DFT results

Within DFT-PBE, w-aluminum nitride (+1.2% uniaxial strain along [1-100]) is found to have a total energy per atom referenced to zero strain of 1.383 meV per atom and a tension-positive uniaxial stress of 3.762 GPa. marcasite-type iron diselenide (-1.2% biaxial strain in the (100) plane) was studied in PET-MAD-S 1.6 (machine-learned potential), where its total energy per atom referenced to zero strain equals 3.456 meV per atom and its half-trace of the in-plane stress tensor (compression negative) equals -2.937 GPa. Within PBE+D3, In$_{2}$GaN$_{3}$ (P$\bar{3}$m1) (+3% biaxial strain in the (0001) plane) is found to have a total energy per atom referenced to zero strain of 24.11 meV per atom and a half-trace of the in-plane stress tensor (compression negative) of 10.54 GPa. GaAlN$_{2}$ (R3m) (+1% uniaxial strain along [1-100]) was studied in PET-OMAD-S+D3(BJ) (machine-learned potential), where its total energy per atom referenced to zero strain equals 0.948 meV per atom and its tension-positive uniaxial stress equals 2.845 GPa. KTaO3 (Pm-3m) (-3.6% biaxial strain in the (001) plane) was studied in DFT-PBEsol, where its total energy per atom referenced to zero strain equals 60.24 meV per atom and its half-trace of the in-plane stress tensor (compression negative) equals -22.64 GPa. ZB indium phosphide (-2% uniaxial strain along [111]) was studied in GFN1-xTB (tight binding), where its total energy per atom referenced to zero strain equals 2.845 meV per atom and its tension-positive uniaxial stress equals -1.707 GPa. Within PET-OMat-S (machine-learned potential), HfNiGe (F-43m) (-2.4% biaxial strain in the (001) plane) is found to have a total energy per atom referenced to zero strain of 17.90 meV per atom and a half-trace of the in-plane stress tensor (compression negative) of -7.404 GPa. brucite MgH$_{2}$O$_{2}$ (+3% biaxial strain in the (0001) plane, other dimensions held) was studied in DFT (LDA), where its total energy per atom referenced to zero strain equals 8.883 meV per atom and its half-trace of the in-plane stress tensor (compression negative) equals 6.351 GPa. Within MACE-MPA-0 (machine-learned potential), Li$_{2}$PdO$_{2}$ (Immm) (-0.75% uniaxial strain along [010]) is found to have a total energy per atom referenced to zero strain of 0.220 meV per atom and a tension-positive uniaxial stress of -0.868 GPa. AlB$_{2}$P$_{2}$As (I$\bar{4}$m2) (+1.5% uniaxial strain along [001]) was studied in DFT-PBEsol, where its total energy per atom referenced to zero strain equals 2.188 meV per atom and its tension-positive uniaxial stress equals 3.175 GPa. MgAl2O4 spinel (Fd-3m) (-2% uniaxial strain along [001]) was studied in DFT-PBEsol, where its total energy per atom referenced to zero strain equals 1.879 meV per atom and its tension-positive uniaxial stress equals -2.954 GPa. InBPSb (R3m) (+3% biaxial strain in the (0001) plane) was studied in PET-MAD-S 1.6 (machine-learned potential), where its total energy per atom referenced to zero strain equals 18.34 meV per atom and its half-trace of the in-plane stress tensor (compression negative) equals 4.297 GPa. Within DFT (LDA), HfSiC2 (P3m1) (+2% uniaxial strain along [1-100]) is found to have a total energy per atom referenced to zero strain of 3.218 meV per atom and a tension-positive uniaxial stress of 4.075 GPa. Within PET-OMat-S (machine-learned potential), barium trisulfide (P$\bar{4}$2$_{1}$m) (-1% biaxial strain in the (110) plane) is found to have a total energy per atom referenced to zero strain of 1.388 meV per atom and a half-trace of the in-plane stress tensor (compression negative) of -0.867 GPa. cubic zinc telluride (+1.5% biaxial strain in the (001) plane) was studied in DFT-r2SCAN, where its total energy per atom referenced to zero strain equals 2.636 meV per atom and its half-trace of the in-plane stress tensor (compression negative) equals 0.991 GPa. CuAu-ordered Ga$_{2}$PAs (+2.25% biaxial strain in the (001) plane) was studied in GFN1-xTB (tight binding), where its total energy per atom referenced to zero strain equals 6.404 meV per atom and its half-trace of the in-plane stress tensor (compression negative) equals 1.951 GPa.